Calculated properties

| compound | space group | functional | remark | energy of formation [eV/atom] |
|---|---|---|---|---|
| KAg₂SbSe₄ | I-42m | rev-vdW-DF2 | - | -0.3 |
| TiW₃S₆Te₂ | P3m1 | r2SCAN+D3(BJ) | - | -0.8 |
| TaNb₃C₃ | R3m | MS0 | - | -0.5 |
| Ba₄Hf₃TiO₁₂ | Amm2 | r2SCAN | - | -3.6 |
| RbLi₂BiBrCl₅ | P1 | PBEsol | - | -1.6 |
| ordered Hf₀.₇₅Ti₀.₂₅C | I4/mmm | BEEF-vdW | - | -0.9 |
| Ba2HfSe4 | I4/mmm | PET-OMAD-S+D3(BJ) (machine-learned potential) | - | -1.7 |
| HfTaNbIr | F-43m | HSE06 | - | -0.5 |
| ZrVC | C2/m | LDA | doubtful: it includes the strain energy of another functional's geometry | -0.5 |
| Zr₂ReRh | P4/mmm | AM05 | - | -0.6 |
| Rh₃Ge₂ | P-3m1 | PET-MAD-S 1.6 (machine-learned potential) | - | -0.5 |
| In₅GaNP₄As | R3 | MACE-MPA-0+D3(BJ) (machine-learned potential) | - | -0.2 |